First-principles data

TaNbS8 (space group P422) was studied in DFT-PBEsol, where its incompressibility equals 74 GPa.
Within PET-OMat-S (machine-learned potential), Mn6AuAlC2 (space group P4/mmm) is found to have an incompressibility of 149 GPa.